DFT results

Task: estimate the PET-OMAD-S (machine-learned potential) result for ordered AlP₀.₆As₀.₄ in #44.
Answer: incompressibility 77 GPa

Task: estimate the PET-OMat-S (machine-learned potential) result for BaRhIrSn₂ in #119.
Answer: incompressibility 58 GPa

Q: What does PET-OMat-S+D3(BJ) (machine-learned potential) give for ScAgSe₂ in #12?
A: The incompressibility is 52 GPa.

Q: What does PBEsol give for TiMo₂Al in #40?
A: The incompressibility is 194 GPa.

Task: estimate the SevenNet-0 (machine-learned potential) result for WNi₂Al in #194.
Answer: incompressibility 193 GPa

Task: estimate the SOGGA result for ZnHg₂Te₃ in #119.
Answer: incompressibility 46 GPa

Q: What does PBEsol give for Rb₃LuBr₅Cl in #1?
A: The incompressibility is 13 GPa.

Q: What does B3LYP give for LiGaS₂ in #122?
A: The incompressibility is 45 GPa.

Q: What does PBEsol give for NaInTe₂ in #5?
A: The incompressibility is 25 GPa.

Q: What does MACE-MPA-0 (machine-learned potential) give for Sr6SeSTe4 in C2/m?
A: The incompressibility is 35 GPa.

Task: estimate the PBEsol result for Sc3Hf2ZrIr6 in C2/m.
Answer: incompressibility 201 GPa

Task: estimate the HISS result for TaNiCu2 in P4/mmm.
Answer: incompressibility 186 GPa

Q: What does PBEsol give for La3Zn3Si2Ge in R32?
A: The incompressibility is 80 GPa.

Task: estimate the PET-OMat-S (machine-learned potential) result for Cs₂CdSnCl₆ in #225.
Answer: incompressibility 27 GPa

Q: What does PBEsol give for SrCuAgPbSSe₃ in #1?
A: The incompressibility is 37 GPa.

Q: What does rev-vdW-DF2 give for SnBiO₂I in #107?
A: The incompressibility is 40 GPa.

Task: estimate the PBEsol result for KMg₂Cd₂P₃ in #166.
Answer: incompressibility 44 GPa

Q: What does PBEsol give for KNaCdSe₂ in #119?
A: The incompressibility is 22 GPa.

Task: estimate the r2SCAN result for LaCuSn in #216.
Answer: incompressibility 70 GPa

Q: What does PET-OMat-S (machine-learned potential) give for NbVAu₂ in #123?
A: The incompressibility is 157 GPa.

Q: What does PET-OMat-S (machine-learned potential) give for LuTeH in #187?
A: The incompressibility is 84 GPa.

Q: What does PBEsol give for TaNbSi in #69?
A: The incompressibility is 215 GPa.

Task: estimate the PBEsol result for Y₂Au₂SO₃ in #6.
Answer: incompressibility 62 GPa

Q: What does PET-OMat-S (machine-learned potential) give for Nb₂Mo₄CuPt in #47?
A: The incompressibility is 207 GPa.